Simulation summary

formula, system, functional, remark, C_Q(⁶⁷Zn) [MHz]
amorphous In-Ga-Zn oxide (In:Ga:Zn = 1:1:2), "Zn atom (bonded to 5 O at 1.94 to 2.44 Å), defect-free, quenched sample 5", LAK on r²SCAN geometries, such values missed their lab check; a learned potential made the glass, 22.8
"amorphous mixed oxide of indium, gallium and zinc in the atomic proportions 2:1:1", "Zn atom (bonded to 4 O; 2.48 Å from the defect) at interstitial H (charge -1; as a hydroxyl; nearest metals Zn at 2.4 Å, Zn at 2.5 Å, In at 2.6 Å, In at 2.8 Å and In at 3.0 Å)", LAK on r²SCAN geometries, "such values missed their lab check; a learned potential made the glass; metals trap two of the electrons, and in HSE06 such forms are almost never as stable as charge +1; the sign means little, as η is near 1", -15.6